DFT results

Compound, Case, Method, Remark, Result
"bare NiSi(010), in the setting Pnma, whose b is the shortest axis", "surface Ni atom (bonded to H and 4 Si, and to Al of the adsorbate; 0.1 Å above the adsorbate-free surface's top heavy atom) beside reacted AlHMe2 (split into CH4Al (on Ni and Si) and CH3 (on Si)), coverage 0.89 per nm²", r2SCAN ΔSCF on r2SCAN+rVV10 geometries, "its lab check passed, but had no case like this; the thin slab distorts; the surface is metastable, as it has a lower form; its calibration, in a metal, may not carry over; other products may be lower", "core-level Ni 2p3/2 binding energy (from the Fermi level, calibrated to one measured line) 853.48 eV"
clean NiAl(110), "surface Ni atom (bonded to 6 Al and 4 Ni, and to C of the adsorbate; level with the adsorbate-free surface's top heavy atom; Ni-Al 2.47 to 2.56 Å, Ni-Ni 2.83 to 2.92 Å, Ni-adsorbate C 1.94 Å) beside reacted W(CO)6 (split into C5O5W (on Al and Ni) and CO (on Ni)), surface concentration Γ = 1.08 nm⁻²", RPBE ΔSCF on r2SCAN+rVV10 geometries, "its lab check passed, but had no case like this; other products may be lower", "core-level Ni 2p3/2 binding energy (from the Fermi level, calibrated to one measured line) 853.19 eV; core-level Ni 2p3/2 binding-energy shift (relative to the substrate's own line) 0.31 eV"